## PaZrCo [Fddd], (115) surface, no spin
DFT (r2SCAN) results
work function: 3.66 eV

## Y2NICl2 [C2/m]
r2SCAN+rVV10 results
net moment: 0.00 μB/atom

## NbScCa2O6 [P21/c]
DFT (r2SCAN) results
density: 4.28 g/cm³
energy above competing phases: -25 meV/atom
cohesive energy: 6.59 eV/atom

## sulvanite-type copper tantalum telluride, temperature: 300, doping: 20
DFT (r2SCAN) results
complexity factor with 10²⁰ electrons per cm³ at 300 K: 2.9
ratio of the best axis's peak power factor with electrons at 300 K to the worst axis's at that doping: 1.0
complexity factor with 10²⁰ holes per cm³ at 300 K: 1.8
ratio of the best axis's peak power factor with holes at 300 K to the worst axis's at that doping: 1.0